formula  symmetry  case  theory  result
cubic La$_3$PbO  Pm$\bar{3}$m  -  r2SCAN+rVV10  ρ$_{calc}$ 8.23 g/cm3; E$_{compound}$ − E$_{competing}$ phases -5 meV/atom; atomisation energy per atom 5.39 eV atom⁻¹; Fermi-level density of states 0.90 per eV per atom
orthorhombic Ba$_2$WO$_5$  Pnma  -  r2SCAN+rVV10  ρ$_{calc}$ 7.41 g/cm3; E$_{compound}$ − E$_{competing}$ phases -23 meV/atom; atomisation energy per atom 6.40 eV atom⁻¹
Mg2TeSe  R3m  -  r2SCAN+rVV10  ρ$_{calc}$ 3.58 g/cm3; E$_{compound}$ − E$_{competing}$ phases 38 meV/atom; atomisation energy per atom 3.42 eV atom⁻¹
monoclinic NaAlTe$_3$  P2$_1$/c  -  r2SCAN+rVV10  ρ$_{calc}$ 4.23 g/cm3; E$_{compound}$ − E$_{competing}$ phases 41 meV/atom; atomisation energy per atom 3.10 eV atom⁻¹
MnIn36Te18Se17  P3m1  -  r2SCAN+rVV10  ρ$_{calc}$ 5.65 g/cm3; E$_{compound}$ − E$_{competing}$ phases 48 meV/atom; atomisation energy per atom 3.12 eV atom⁻¹; Fermi-level density of states 0.00 per eV per atom
rhombohedral Ba$_4$Nb$_2$WO$_{12}$  R$\bar{3}$m  -  r2SCAN  ρ$_{calc}$ 6.73 g/cm3; E$_{compound}$ − E$_{competing}$ phases 16 meV/atom; atomisation energy per atom 6.41 eV atom⁻¹
monoclinic La$_2$Ni$_3$  P2$_1$/c  without spin polarization  r2SCAN  ρ$_{calc}$ 7.94 g/cm3; atomisation energy per atom 4.63 eV atom⁻¹; Fermi-level density of states 0.856 per eV per atom
tetragonal ordered FeGa$_{0.25}$Al$_{0.75}$  P4/mmm  -  r2SCAN  ρ$_{calc}$ 6.07 g/cm3; E$_{compound}$ − E$_{competing}$ phases 5 meV/atom; atomisation energy per atom 4.25 eV atom⁻¹; Fermi-level density of states 0.21 per eV per atom